At the r2SCAN+rVV10 level, 3-hexyne adsorbed on amorphous SiO2 with 4.1 OH per nm² (not dissociated, surface concentration 0.69E14 cm-2) (remark: this method missed its lab check; one small patch, and a learned potential made the glass; the surface is metastable, as it has a lower form) shows a binding energy to the surface (negative if bound) of -0.88 eV.
At the rev-vdW-DF2//r2SCAN+rVV10 level, CHF3 adsorbed on clean Si(100)-(2×2), primitive cell, buckled dimers (not dissociated, surface concentration 0.85E14 cm-2) (remark: the same calculation in r2SCAN+rVV10 missed its lab check) shows a binding energy to the surface (negative if bound) of -0.23 eV.
According to ωB97M-V//r2SCAN+rVV10, SiMe3(NHSiMe3) adsorbed on amorphous Al2O3 with 7.2 F per nm² (not dissociated, surface concentration 0.45E14 cm-2) (remark: not checked against measurements; one small patch, and a learned potential made the glass; the surface is metastable, as it has a lower form; a bond of the surface opens) has a binding energy to the surface (negative if bound) of -1.81 eV.
According to r2SCAN+rVV10, aminated m-HfO2(001) (3.8 bridging NH2, 3.8 bridging OH per nm²) with adsorbed CO (not dissociated, surface concentration 0.95E14 cm-2) (remark: not checked against measurements; the surface is metastable, as it has a lower form) has a binding energy to the surface (negative if bound) of -0.46 eV.
According to r2SCAN+rVV10//rev-vdW-DF2, NHNH adsorbed on Mo(110) (remark: the same calculation in rev-vdW-DF2 missed its lab check) has a ΔE_ads (negative for stable adsorption) of -4.00 eV and a formation energy relative to NH3(g) and H2(g) of -0.42 eV.